First-principles data

Formula  Space group  System  Method  Remark  Result
cubic HfVF6  Fm-3m, cubic  Ti atom occupying a vanadium lattice site, site fraction 1/4  r2SCAN meta-GGA  -  lattice parameter a 8.141 angstrom; mean dopant–neighbour distance over the 6 closest atoms 2.071 angstrom; relative change in volume per atom 0.619 %
monoclinic ordered Sn0.2Ge0.4Si0.4(110) surface  C2/m, monoclinic  H-passivated thin film, t = 8.0 Å  HSE06 hybrid DFT  -  distance between the slab's top and bottom atomic planes, not counting H 8.012 angstrom; closest contact distance among atoms other than hydrogen 2.353 angstrom
HgZn3S4  P3m1  (11-20) surface, 5.8 Å film  HISS  -  calculated minimum direct energy gap 3.524 eV
orthorhombic Cu4ScInAl2Se8  Amm2, orthorhombic  -  OFR2  doubtful: it includes the strain energy of another functional's geometry  E_form -0.7 eV/atom
Sn5Ge5Si6  Cm  -  HSE06 hybrid DFT  -  calculated energy gap between occupied and unoccupied states 0.100 eV
ThNiAl  P-62m  (10-10) surface, 6.0 Å film  r2SCAN meta-GGA  -  electron work function 2.9 eV
orthorhombic Ba3SnCl2(001) surface  Immm, orthorhombic  d_slab = 13.7 Å  MS-B86bl  doubtful: it includes the strain energy of another functional's geometry  surface energy σ 0.1 J/m^2
La2Rh2Pd4B  P4/mmm  Pt substituting for Pd (13-fold site), 1 in 16  r2SCAN meta-GGA  doubtful  mean density of states in a window of roughly ±0.4 eV centred on E_F 0.190 states/eV per atom
LaCoZn  P31m  neutral Ar interstitial, 27-atom cell, from the pure elements  OFR2  doubtful: it includes the strain energy of another functional's geometry  formation energy 3.2 eV
Zn3BiI3  Pm  -  r2SCAN meta-GGA  -  electron effective mass m* 0.11 m_0
monoclinic pentamagnesium digallide(001) surface  C2/c, monoclinic  d_slab = 4.5 Å  DFT-LDA  -  electron work function 3.3 eV
Sc4Ru3Ga  R-3m  (10-10) surface, 3.9 Å film  HSE06 hybrid DFT  -  electron work function 3.1 eV
RuRh2Co2Al5  Cm  (010) surface, 4.1 Å film  GAM  -  electron work function 4.6 eV
tetragonal UIr2Ge2  P4/nmm, tetragonal  -  HISS  not the ground state  calculated energy gap 0.0 eV
CaMgZn2Al2  P-3m1  Ag substituting for Zn, 1 in 12  GGA-PBEsol  -  mean density of states in a window of roughly ±0.4 eV centred on E_F 0.396 states/eV per atom
Sr2PtZn7  P-4m2  neutral Xe interstitial, 30-atom cell, from the pure elements  r2SCAN meta-GGA  -  formation energy 6.5 eV
orthorhombic PuNiC2  Amm2, orthorhombic  -  rVV10  -  volume per atom 13 A^3/atom
orthorhombic LiCaSi2  Pnma, orthorhombic  Mg atom occupying a Li lattice site, x_Mg = 25%  GGA-PBEsol  -  mean density of states in a window of roughly ±0.4 eV centred on E_F 0.257 states/eV per atom
tetragonal LaZnRhGe2(100) surface  I-4m2, tetragonal  d_slab = 6.2 Å  r2SCAN meta-GGA  -  electron work function 3.8 eV
orthorhombic Sc6Ru5Ge(001) surface  Immm, orthorhombic  d_slab = 13.5 Å  GGA-PBEsol  -  surface energy σ 2.2 J/m^2
Sc3BiTe2  I4/mmm  (001) surface, 8.8 Å film  HSE06 hybrid DFT  -  calculated energy gap 0.0 eV
orthorhombic Ra2PdO3  Immm, orthorhombic  -  HSE12s  -  calculated minimum direct energy gap 2.519 eV
tetragonal K2PtH4(100) surface  P4_2/mnm, tetragonal  d_slab = 8.3 Å  TM  -  VBM depth below vacuum 4.7 eV
tetragonal uranium oxide selenide  P4/nmm, tetragonal  Cl atom occupying a Se lattice site, x_Cl = 12.5%  GGA-PBEsol  -  lattice parameter a 3.821 angstrom; lattice parameter c 6.942 angstrom; mean dopant–neighbour distance over the 13 closest atoms 3.127 angstrom; relative change in volume per atom 0.283 %
zinc blende beryllium telluride  -  -  GGA-PBEsol  -  volume per atom 22 A^3/atom
Mg6AgGa  Fmmm  -  GGA-PBEsol  -  volume per atom 20 A^3/atom
monoclinic Ba3LaS4  P2/c, monoclinic  neutral Ba-site vacancy (site 2 of 3), relative to the pure elements, supercell of 32 atoms  PET-OMat-S (machine-learned potential)  -  formation energy 1.7 eV
orthorhombic Rh3Ga(100) surface  Pmmn, orthorhombic  d_slab = 8.7 Å  SOGGA  -  mean density of states in a window of roughly ±0.2 eV centred on E_F 1.180 states/eV per atom
V3WCr  C2/m  (001) surface, 17.5 Å film  r2SCAN+rVV10  -  electron work function 3.9 eV
TiCo6Si5  P2/m  neutral Si vacancy (8-fold site), 48-atom cell  GGA-PBEsol  doubtful  net spin magnetization integrated over the cell 6.054 μ_B
tetragonal ordered Ga0.4Al0.6N(110) surface  I4/mmm, tetragonal  d_slab = 8.2 Å  DFT-LDA  -  electron affinity 3.2 eV
AgCu8  R-3  (0001) surface, 18.8 Å film  GGA-PBEsol  -  mean density of states in a window of roughly ±0.2 eV centred on E_F 0.319 states/eV per atom